VSi₂ (vanadium disilicide) in P6₂22, Sᵢ diffusion, kick-out of Si by S, rate-limiting saddle for 3D diffusion, S coordinated by 2 V + 3 Si | r2SCAN | lower vibrational energy ħω of S perpendicular to the migration path (host atoms fixed): 49 meV | higher vibrational energy ħω of S perpendicular to the migration path (host atoms fixed): 71 meV